First-principles data

formula; case; functional; remark; result
Si(110), with one H on each top Si atom; etch step OH(g) → OH (on the site's own Si and its neighbour Si), with the surface's Si-Si parted (the first reaction of OH• near the Si-Si back bond of (*Si)(*SiH)2Si(OH)), 1.25 nm² cell; r²SCAN+rVV10; "this method missed its lab check on barriers; a barrierless path may exist; a lower path may exist; another bond may react more easily; semilocal DFT tends to lower or remove radicals' barriers"; "activation barrier relative to the initial state 0.13 eV; energy of the TS referenced to the separated reactants -1.94 eV; activation barrier in the reverse direction 0.17 eV"
hydroxylated α-cristobalite SiO2(101) (4.9 OH/nm², single silanols); etch step (*O)3Si(CF3) + HCl(g) → (*O)3SiCl + CHF3(g) (HCl replacing CF3), computational cell spanning 1.63 nm² in the surface plane; rev-vdW-DF2//r²SCAN+rVV10; r2SCAN+rVV10 missed its lab check on barriers; ΔE‡ relative to the adsorbed reactants 2.62 eV
β-phase Si3N4 (0001) surface functionalized with chlorine at 6.0 atoms/nm² and NH at 6.0 groups/nm²; "etch step (*N)2SiCl2 + HF(g) → (*N)SiCl2F + *NH (HF breaking the Si-N back bond; once the site has reacted with 1 HCl; the site also has a dative bond to *NH2), computational cell spanning 1.50 nm² in the surface plane"; rev-vdW-DF2//r²SCAN+rVV10; "r2SCAN+rVV10 missed its lab check on barriers; a barrierless path may exist; includes the relief of any strain from the step before"; "ΔE‡ relative to the adsorbed reactants 0.32 eV; ΔE‡ measured from the separated reactants 0.47 eV; largest energy rise from any state to a later one on the reaction profile (overall barrier) 0.47 eV"
pristine (10-10) facet of AlN; "reaction AsH3(g) → AsH2* + H* (dissociative adsorption; AsH2 goes to the Al atom and H to the N atom) at two bonded surface atoms (bare Al and bare N), calculated in a cell of 1.23 square nanometers"; RPBE//r²SCAN+rVV10; r2SCAN+rVV10 missed its lab check on barriers; "barrier height ΔE‡ referenced to the adsorbed reactant state 0.76 eV; E(TS) − E(separated reactants) 0.36 eV; barrier ΔE‡ to the back reaction 1.99 eV"